Computed values

[DFT-r2SCAN] Sr2ZnTe2F2 (P-4m2), Cl dopant on a F site (Cl_F) (site 2 of 2), substitution level 1/8: substitution energy = 2.93 eV
[TM] palmierite-type strontium orthovanadate, Ce dopant on a vanadium site (Ce_V), substitution level 1/4 (remark: doubtful: it includes the strain energy of another functional's geometry): substitution energy = 3.15 eV
[MACE-MPA-0 (machine-learned potential)] Ga5As3Se3 (Pmm2), Te dopant on an As site (Te_As) (site 1 of 2), substitution level 1/12: substitution energy = 0.22 eV
[OFR2] CrB-type yttrium monosilicide, As dopant on a Si site (As_Si), substitution level 1/16 (remark: doubtful: it includes the strain energy of another functional's geometry): substitution energy = -0.55 eV